First-principles data

monoclinic HfO2 in P21/c, N on O's site next to interstitial Cu, charge +1, spin 1/2, on the O site with 3 Hf at a mean 2.08 Å, about C1 symmetry, nucleus: Hf with 6 O at 2.05 to 2.25 Å, 1 N at 2.10 Å and 1 Cu at 2.52 Å, 2.52 Å from the atom with the most spin by DD-PBE0 on HSE06 geometries (remark: hardly checked against measurements for such a metal; the isotropic part lacks core polarization) -> isotropic component of the ¹⁷⁷Hf hyperfine tensor -6.90 MHz, axial part (A∥ − A_iso)/2 of the ¹⁷⁷Hf hyperfine tensor 0.27 MHz
zinc-blende aluminum phosphide, interstitial gold atom (Au_i) by HSE06 (remark: a lower state may be missing; a charge may not be stable; this method missed its lab check on levels) -> zero-phonon line for hole capture in charge state 0 2.08 eV, reorganization energy for hole capture by the q = 0 defect 0.40 eV, mean phonon energy ħω for hole capture at q = 0 29 meV, classical barrier ΔE_b for non-radiative hole capture in the 0 charge state 1.78 eV, emission peak energy for radiative hole capture in charge state 0 1.68 eV, FWHM at 300 K of the luminescence from hole capture by a centre of charge 0 0.35 eV
an α-In2Se3-type monolayer of Al2SSe2 (Se-Al-S-Al-Se from the bottom), relaxed from a polar start, fourfold metal below and sixfold above by PBEsol (remark: not checked against measurements) -> a-axis lattice constant 3.689 Å, vertical centre-to-centre distance between the highest and lowest atoms 6.04 Å, z_X,mid − (z_M1 + z_M2)/2 0.361 Å, P_2D (out of plane, positive upward) -17.17 pC/m, electric potential of the vacuum above relative to the vacuum below -1.939 V
SiH(GeH3)(OH)-GeH3 + OH⁻ + N(CH3)4⁺ reaction (aqueous, Si-Ge cleavage, SiGe cluster model), 3 more waters included explicitly, 1 mol dm⁻³ etchant with its components already associated, proceeds associatively by LC-ωPBE-D3(BJ)/SMD//B3LYP-D4 (remark: this method missed its lab check; ωB97M-V's barriers for Ge and SiGe are far above those from measured etch rates) -> ΔG‡(25 °C, largest rise from reactants or any earlier minimum) 64.3 kJ/mol, log10 of the Eyring rate constant per bond (s⁻¹) at 25 °C and 1 M preassociated etchant 1.5
hydroxylated alpha-Al2O3 (0001) carrying 15.3 × 10¹⁴ bridging OH/cm², band of the O-H stretch of hydrogen-bonded OH bonded to three Al (one mode per cell) at the reacting site after the step O-SiMe3* + AlMe3 → O-AlMe2* + SiMe4 (earlier: SiMe3(NMe2) binds at O-H and loses NMe2 as HNMe2), cell area 1.4 nm² by r2SCAN+rVV10 (remark: such values missed their lab check in r2SCAN+rVV10; the product may have lower forms; rough for a hydrogen-bonded group) -> anharmonic vibrational frequency in the Morse approximation 3011 cm⁻¹
OH-terminated SiO2(101) (α-cristobalite, single silanols, 4.9 OH nm⁻²), etch step (*O)SiF2(CH3) + H2O(g) → *OH + SiF2(CH3)(OH)(g) (H2O breaking the last Si-O back bond), 1.63 nm² surface cell by HSE06-D3(BJ)//r2SCAN+rVV10 -> calculated HOMO–LUMO gap of the thin slab before the step, including surface states 7.76 eV, vacuum-aligned HOMO level of the starting slab -9.04 eV, E_LUMO − E_vac of the slab before reaction -1.28 eV, calculated thin-slab band gap including surface states at the transition state 7.26 eV, calculated E_g (thin slab with surface states, after the step, any gaseous product desorbed) 7.76 eV, position of the slab's highest occupied electronic level after the step and loss of any gaseous product (vacuum level set to zero) -9.22 eV
amorphous indium gallium zinc oxide with an atomic ratio of In:Ga:Zn = 4:1:1, Ga atom (bonded to 4 O; 3.96 Å from the defect) at an O vacancy holding one H (charge -1; as H on metal; the missing O was bonded to 4 In; nearest metals In at 1.8 Å, In at 2.1 Å, In at 2.5 Å, In at 2.5 Å and Ga at 3.4 Å) by LAK on r2SCAN geometries (remark: such values missed their lab check; a learned potential made the glass; it may ionize in a larger cell; metals trap two of the electrons, and in HSE06 such forms are almost never as stable as charge +1) -> ⁷¹Ga quadrupole coupling C_Q (eQV_zz/h) 8.1 MHz
amorphous indium gallium zinc oxide with an atomic ratio of In:Ga:Zn = 5:1:6, In atom (bonded to 6 O and 1 H; to 6 O without the defect; 2.08 Å from the defect) at interstitial H (charge -1; as H on metal; nearest metals In at 1.9 Å, In at 2.1 Å, Zn at 2.7 Å, Zn at 2.9 Å and In at 3.1 Å) by HSE06 on r2SCAN geometries (remark: such values missed their lab check, which had only other elements; a learned potential made the glass; usually not the lowest form at this charge) -> ¹¹⁵In NQCC (C_Q) 281 MHz